{"formula": "CoSi₂ (cobalt disilicide)", "sg": "Fm3̄m, cubic", "case": "one added atom of iridium, in a Co site, the original Co pushed off it", "xc": "RPBE", "remark": "not checked against measurements", "formation energy above that of the most favorable Ir site, at the Co-rich extreme where the formation energy of a native defect falls to zero [eV]": 0.07, "formation energy above that of the most favorable Ir site, at the Si-rich extreme where the formation energy of a native defect falls to zero [eV]": 0.97, "relative formation energy of Ir (most stable site = 0) at chemical potentials midway between the two limits [eV]": 0.52}
{"formula": "TaSi2", "sg": "P6222", "case": "Rh migration by the vacancy mechanism, on Ta's site, paired with a vacancy of Ta, rich limits set by the pure elements or spontaneous vacancies, ignoring other compounds", "xc": "RPBE on r2SCAN geometries", "remark": "the same calculation in r2SCAN missed its lab check; an upper bound; a lower path may be missing; diffusion in real samples may be far faster", "diffusion activation energy at the equilibrium vacancy concentration under Ta-rich conditions [eV]": 7.97, "diffusion activation energy at the equilibrium vacancy concentration under Si-rich conditions [eV]": 6.63}
{"formula": "4H-silicon carbide", "sg": "P6₃mc, hexagonal", "case": "substitutional vanadium impurity at the Si site adjacent to a substitutional Al impurity at the Si site, 4H polytype, charge -1, spin 1/2, on the hexagonal site of Si and the quasi-cubic site of Si, about Cs symmetry, nucleus: Si with 4 C at 1.84 to 1.90 Å, 3.11 Å from the atom with the most spin, mean of 2 alike", "xc": "DD-PBE0 on HSE06 geometries", "spin-up minus spin-down electron count in the atom's Voronoi cell [electrons]": 0.007}
{"formula": "H_i in a-SnO₂", "xc": "HISS", "remark": "a learned potential made the glass; not checked against measurements; only 4 of 18 sites gave a value; in r2SCAN it would probably ionise first at some sites; a larger cell would probably lower r2SCAN's barrier at some sites", "site-to-site spread (SD) of the lowest single-jump barrier, metal-site H to OH, q = -1 [eV]": 0.43}
{"formula": "gas-phase ligand exchange Ti(N(CH3)2)2Cl2 + AlH3 → TiH(N(CH3)2)2Cl + AlH2Cl", "xc": "collision-limit rate theory on CCSD(T)//ωB97X-D3(BJ)", "remark": "not checked against measurements; no saddle was found, and the real rate may be far lower; one step's saddle wasn't found in DFT; the pair may be trapped as a complex", "log10 k∞ at 100 °C (upper limit, k∞ in cm³ molecule⁻¹ s⁻¹)": -13.2, "log10 k∞ at 200 °C (upper limit, k∞ in cm³ molecule⁻¹ s⁻¹)": -12.1, "log10 k∞ at 300 °C (upper limit, k∞ in cm³ molecule⁻¹ s⁻¹)": -11.4, "log10 k∞ at 400 °C (upper limit, k∞ in cm³ molecule⁻¹ s⁻¹)": -11.0}
{"formula": "fluorinated monoclinic HfO₂(1̄11) at a coverage of 18.3 F nm⁻²", "case": "one impact of a neutral 5 eV Cl atom, incident along the surface normal, aim point 0.1 Å from the topmost Hf, trajectory 0.54 Å from F (1.8 Å above the top) and 0.10 Å from a top Hf, T = 0 K, depth measured down from the topmost host atom (negative above)", "xc": "r2SCAN molecular dynamics", "remark": "the total energy wasn't well conserved; one trajectory, not a mean", "substrate kinetic energy Ek at 1.3 fs [eV]": 0.00, "substrate kinetic energy Ek at 13.3 fs [eV]": 0.00, "substrate kinetic energy Ek at 25.4 fs [eV]": 0.02, "substrate kinetic energy Ek at 35.6 fs [eV]": 0.87, "substrate kinetic energy Ek at 42.8 fs [eV]": 2.32, "substrate kinetic energy Ek at 72 fs [eV]": 1.66}
{"formula": "Si", "sg": "Fd-3m", "case": "ordered alloy with As on 1 of 32 Si sites, neutral Si31As cell of symmetry I-43m", "xc": "r2SCAN meta-GGA", "remark": "good to about 1 Å³", "misfit volume per As solute atom with respect to the pure host [Å3]": 0.0}
{"formula": "wurtzite zinc(II) oxide", "sg": "P6₃mc, hexagonal", "case": "Liᵢ–Li_Zn complex, defect charge 0, Cs point symmetry", "xc": "PBEsol at r2SCAN's lattice", "remark": "the structure may be metastable in r2SCAN", "2nd smallest bond length r(Li–O) at the defect centre [Å]": 1.819, "shortest Li–O bond length at the defect [Å]": 1.815}
{"formula": "hydroxylated (101) face of α-cristobalite SiO₂ with 4.9 OH nm⁻² present as single silanols", "case": "band of the bend of OH bonded to Hf and Si (one mode per cell) at the reacting site after the step O-HfCl(OH)2* + H2O → O-Hf(OH)3* + HCl (earlier: HfCl4 binds at O-H and loses Cl as HCl, then H2O replaces the grafted group's Cl with OH, releasing HCl (twice)), 1.6 nm² per periodic cell", "xc": "r2SCAN+rVV10", "remark": "such values missed their lab check in r2SCAN+rVV10; the product may have lower forms", "vibrational frequency in the harmonic approximation [1/cm]": 1003}
{"formula": "non-polar orthorhombic HfO₂ (space group Pbcn) co-doped with 6.25 cat.% Mg and 12.5 cat.% Nb", "case": "σ = 0, single SQS configuration, Hf₂₆Nb₄Mg₂O₆₄", "xc": "r2SCAN+rVV10", "ECN(O)": 2.8, "mean bond length around O [Å]": 2.062}
{"formula": "N diffusion along the coincidence interface of Cu(111) with N-terminated WC-type TaN(0001)", "case": "matched at 4:3 surface cells, rotated by 30°, TaN strained by -0.6% and -0.6%", "xc": "DFT (PBEsol)", "remark": "the same calculation in r2SCAN missed its lab check; an idealized interface", "relative energy of substitutional N, referenced to the most stable N state there [eV]": 0.21, "interstitial N energy relative to the most stable N site there [eV]": 0.00}
{"formula": "one O atom on free-standing monolayer h-BN with a Stone-Wales defect", "case": "the relaxed defect's two sides differ, and one is called the upper, where it lands from below", "xc": "r2SCAN+rVV10", "remark": "the atom heals the defect", "height above the mid-plane of the sheet [Å]": -1.30, "O Bader charge [e]": -1.60, "magnetic moment on O within the projector augmented-wave sphere [Bohr magnetons]": 0.00, "nearest-neighbor distance from guest O to sheet B [Å]": 1.37, "maximum atomic displacement in the sheet [Å]": 0.69, "net magnetic moment [Bohr magnetons]": 0.00}
{"formula": "monoclinic zirconium dioxide", "case": "Ag_Zr, M_tot = 0 μ_B at q = -1, M_tot = 1 μ_B at q = -2", "xc": "r2SCAN meta-GGA", "remark": "such values missed their lab check", "PL FWHM (0 K, electron capture, initial charge -1) [eV]": 0.50}
{"formula": "In₂O₃ (cubic, Ia-3) with a substitutional Se content of 9.5×10²⁰/cm³ (3.12% of In lattice sites)", "case": "neutral dopant in a periodic supercell, site coordinated by 6 O, undoped r2SCAN lattice parameters, site symmetry 1, without SOC", "xc": "r2SCAN meta-GGA", "remark": "not checked against measurements; another form is close in energy, and other methods may prefer it", "band velocity at EF normalised to the undoped value after correction for band folding by the dopant array": 0.94, "spectral weight of the unfolded band at the Fermi surface [%]": 90, "site-projected band weight on Se (Fermi surface) [%]": 1.4, "pre-doping band weight on the replaced atom at EF [%]": 1.7}
{"formula": "gas-phase protolytic ligand exchange between HfI₄ and HN(CH₃)₂ forming Hf(N(CH₃)₂)I3 and HI", "xc": "CCSD(T)//ωB97X-D3(BJ)", "remark": "the same calculation in ωB97M-V missed its lab check on transition metals' reaction enthalpies", "298 K reaction enthalpy [kJ mol⁻¹]": 38.4}
{"formula": "Ir(111), with a quarter layer of O in fcc hollows (2×2)", "case": "surface Ir atom (bonded to H and 9 Ir; 1.2 Å below the adsorbate-free surface's top heavy atom) beside intact adsorbed AlH3(NMe3), coverage 0.98 per nm²", "xc": "PBEsol ΔSCF on r2SCAN+rVV10 geometries", "remark": "its lab check passed, but had no case like this; at best metastable, as a reacted form is lower", "BE(Ir 4f7/2) relative to the Fermi edge with single-line experimental calibration [eV]": 60.22, "XPS chemical shift of Ir 4f7/2 from the substrate component [eV]": -0.58}
{"formula": "the gas-phase dissociation As(iPr)3⁺ → As(iPr)2⁺ + iPr", "xc": "ωB97M-V//ωB97X-D3(BJ)", "remark": "not checked against measurements", "fragmentation energy at 0 K [eV]": 2.20}
{"formula": "AlCl₃ on Al/Ni-terminated NiAl(110) with preadsorbed acac (2.4 nm⁻²)", "case": "1.64 nm² cell, acac: acetylacetonate", "xc": "RPBE//rev-vdW-DF2", "remark": "the same calculation in rev-vdW-DF2 missed its lab check on clean surfaces", "ΔE_ads (negative for stable adsorption) [eV]": -0.07}
{"formula": "individual Bi atom on the (100) surface of W", "xc": "r2SCAN+rVV10", "remark": "the slab's magnetism may be an artefact", "adatom–W bond length (shortest) at the most stable site [Å]": 2.90, "perpendicular height over the clean surface's highest atom, in the most favorable site [Å]": 1.78, "Bader charge at the lowest-energy site [e]": -0.45, "magnitude of the Hirshfeld atomic spin population N↑ − N↓ of the adatom at the minimum-energy site [Bohr magnetons]": 0.00}
{"formula": "polar orthorhombic HfO₂ (space group 29) with cation-site Gd at 6.25% and compensating O vacancies on 1.56% of the O sublattice", "case": "uniform switching through the tetragonal structure, (111) film, ε_biax = +1%, one quasirandom Hf₃₀Gd₂O₆₃ cell", "xc": "r2SCAN+rVV10", "remark": "not checked against measurements", "ferroelectric switching barrier [meV per formula unit]": 66.8, "reaction energy of polarization switching, E_final − E_initial, without dopant rearrangement [meV per formula unit]": 21.4, "switched charge density along c divided by two (Ps) [μC cm⁻²]": 46.9, "spontaneous polarization Ps perpendicular to the film plane [μC cm⁻²]": 27.0}
{"formula": "a-GaZnO (Ga:Zn = 2:1)", "case": "H atom (neighbours Ga at 1.57 Å (which has 3 O); nearest O at 2.73 and 2.74 Å) at interstitial H (charge -1; as H on metal; nearest metals Ga at 1.6 Å, Ga at 2.7 Å, Zn at 2.8 Å, Zn at 3.0 Å and Ga at 3.0 Å)", "xc": "HSE06 on r2SCAN geometries", "remark": "such values missed their lab check, which had only other elements; a learned potential made the glass; usually not the lowest form at this charge; includes a lasting rearrangement of the glass", "²H quadrupolar coupling constant (C_Q) [MHz]": 0.071, "asymmetry parameter of the nuclear quadrupole interaction": 0.07}
{"formula": "a shorted capacitor of polar (Pca21) ZrO2 (111) between Ru(0001) electrodes", "case": "6 cation planes thick, hcp Ru strained to fit the film, abrupt single-domain model, polarization counted from cubic fluorite, with 1/2 O added for each outermost cation at its top interface, polarized toward the top interface", "xc": "r2SCAN+rVV10", "remark": "the same calculation in HSE06 missed its lab check", "electron barrier height for polarization directed away from the interface [eV]": 1.69, "electron barrier height for polarization directed toward the interface [eV]": 2.22, "hole barrier height for polarization directed away from the interface [eV]": 2.71, "hole barrier Φh at the interface with positive bound polarization charge [eV]": 2.19}
{"formula": "regular Si-O bonding site near the all-amorphous interface of Y₂O₃ on SiO₂", "case": "0.7 Å into the amorphous SiO2 from interface 1, total charge 0, reaction: among the atoms of Si-O + a free H atom, a step that breaks Y-O, Y-O and Si-O and forms Y-O, Y-O, Y-O and O-H", "xc": "HISS", "remark": "one path at one site in one model; an end point may not be fully relaxed; may include a change elsewhere in the stack; not checked against measurements", "energy of the initial state relative to the neutral site alone and an isolated H atom [eV]": 0.26, "FS energy w.r.t. neutral site + H atom at infinite separation [eV]": -0.32}
{"formula": "zinc-blende GaP", "sg": "F-43m", "case": "W on Ga's site, charge +1, spin 1, about Td symmetry, nucleus: Ga with 4 P at 2.36 to 2.37 Å, 7.71 Å from the atom with the most spin, mean of 12 alike", "xc": "HSE06 hybrid DFT", "remark": "the isotropic part lacks core polarization", "smallest-magnitude principal value of the ⁶⁹Ga hyperfine tensor [MHz]": 1.95, "⁶⁹Ga A-tensor eigenvalue of intermediate magnitude [MHz]": 1.95, "principal value of A(⁶⁹Ga) with the greatest magnitude [MHz]": 2.52}
{"formula": "(0001) face of beta-Si₃N₄ bearing 6.0 fluorine atoms and 6.0 NH per square nanometer", "case": "etch step (*N)2SiF2 + Cl(g) → (*N)SiClF2 + *N• (Cl• breaking the Si-N back bond, from the Si side; once the site has reacted with 1 HF; the site also has a dative bond to *NH2), 1.50 nm² slab cell", "xc": "HSE06-D3(BJ)//r2SCAN+rVV10 with a ωB97M-V cluster correction", "remark": "not checked against measurements; other bonds change too; without the halogen atom's spin-orbit coupling", "energy of reaction, separated reactants to product [eV]": -0.45}
{"formula": "Ge(100)-(2×1), with one SH and one H on each dimer, and every SH on the same side of the row", "case": "band of the symmetric C-H stretch of CH3 bonded to N (6 modes per cell) at the reacting site after the step S-H* + Hf(NMe2)4 → S-Hf(NMe2)3* + HNMe2, 1.3 nm² cell", "xc": "r2SCAN+rVV10", "remark": "not checked against measurements; the product may have lower forms", "infrared band strength per cell for out-of-plane polarisation [km/mol]": 80}
{"formula": "HfZrO₄ (HZO)", "sg": "Pc, monoclinic", "case": "Mn_Hf, polar orthorhombic phase, Hf and Zr in alternate (001) planes, charge -1, spin 2, about C1 symmetry, nucleus: Zr with 7 O at 2.04 to 2.25 Å, 3.37 Å from the atom with the most spin", "xc": "PBEsol on HSE06 geometries", "remark": "hardly checked against measurements for such a metal; the isotropic part lacks core polarization", "⁹¹Zr anisotropic hyperfine coupling constant b (A∥ = a + 2b) [MHz]": -0.30}
{"formula": "transition state of the aqueous hydrolytic cleavage of W-O in WO₂(OH)-OWO₂OH (WO₃ model cluster)", "case": "3 further explicit waters, in pure water, hydrolysis; at this point: W-O breaks", "xc": "B3LYP-D4/C-PCM", "imaginary frequency magnitude [1/cm]": 46}
{"formula": "clean Cu(111) surface", "case": "N atom (bonded to 2 C and Si) of intact adsorbed SiMe(NMe2)3, coverage 1.14 × 10¹⁴ cm⁻²", "xc": "RPBE ΔSCF on r2SCAN+rVV10 geometries", "remark": "not checked against measurements; the hole is probably overscreened in this small cell; a charge-transfer final state, so the main line may lie higher", "core-level N 1s binding-energy shift (relative to N bonded to 2 C and Si in gaseous SiMe(NMe2)3, after adding the adsorbate-free surface's work function) [eV]": 0.87}
{"formula": "wurtzite AlN", "sg": "P63mc", "case": "Ge on Al's site next to Zr on Al's site, in its lowest form at each charge", "xc": "HSE06 hybrid DFT", "remark": "the pair may not be bound; not checked against measurements", "relaxation volume in charge state +2 with the Fermi level at the valence band maximum [Å3]": 9.4, "relaxation volume in charge state +2 with the Fermi level at the conduction band minimum [Å3]": 23.4, "gradient of formation energy against tensile biaxial strain, (001) plane, charge +2, p-type limit (EF at VBM) [meV/%]": -41, "dE_f/dε for uniaxial stress ∥ [100] (ε > 0 in tension, q = +2, EF = E_VBM, min. over orientations) [meV/%]": -25, "max ∂E_form/∂ε for [100] uniaxial stress, tension positive, maximum taken over orientations, charge state q = +2, εF = VBM [meV/%]": -8}
{"formula": "adsorbed Zr(C₂H₄)I₃ on the Al-terminated ZrAl₃(110) slab in the D0₂₃ structure", "xc": "rev-vdW-DF2", "net Bader charge of the adsorbate [e]": -1.87, "ΔWF on adsorption, 1.47 nm² per adsorbate [eV]": 0.03, "highest harmonic wavenumber of the adsorbate [1/cm]": 2968}
{"formula": "gaseous Ni(CNMe)", "case": "name: (methyl isocyanide)nickel", "xc": "binary-encounter-Bethe (BEB) theory on G0W0 levels//ωB97X-D3(BJ)", "remark": "not checked against measurements", "electron-impact TICS at 8 eV [Å²]": 0.816, "electron-impact TICS at 10 eV [Å²]": 1.69, "electron-impact TICS at 12 eV [Å²]": 2.44, "electron-impact TICS at 15 eV [Å²]": 3.78, "electron-impact TICS at 20 eV [Å²]": 6.07, "electron-impact TICS at 30 eV [Å²]": 9.39}